Computed values

At the DFT (r2SCAN) level, tetragonal RhNiAl2 in #123 shows a density of states within about 0.4 eV of the Fermi level of 0.396 states/eV per atom.

According to DFT (PBE), neutral C at an interstitial site in monoclinic TaW3N4 in #5 (24 atoms per supercell) has a density of states within about 0.4 eV of the Fermi level of 0.379 states/eV per atom.

At the PBE+D3(BJ) level, trigonal TaMoS3Se in #156 (remark: doubtful) shows a density of states within about 0.4 eV of the Fermi level of 0.353 states/eV per atom.

At the WC level, Ti2CN in R-3m shows a density of states within about 0.4 eV of the Fermi level of 0.337 states/eV per atom.